First-principles data

Crystal  Case  Functional  Remark  Activation energy E_a measured from the adsorbed state [eV]  ΔE‡ relative to separated reactants [eV]  Reverse activation barrier E_a,r with respect to the adsorbed products [eV]  Effective barrier with desorption included (largest climb from any state to a later one along the reaction path) [eV]
SiO₂(101) (α-cristobalite, 4.9 single silanols/nm²)  reaction O-WF3(OH)2* + H2O → O-WF2(OH)3* + HF (co-reactant's ligand exchange; following O-H* + WF6 → O-WF5* + HF and then O-WF5* + H2O → O-WF4(OH)* + HF and then O-WF4(OH)* + H2O → O-WF3(OH)2* + HF; the grafted W is bonded to one O of the surface), 1.63 nm² supercell  HSE06-D3(BJ)//r2SCAN+rVV10 with a ωB97M-V cluster correction  r2SCAN+rVV10 missed its lab check on barriers; a higher saddle may lie on the way  1.20  0.38  0.48  1.22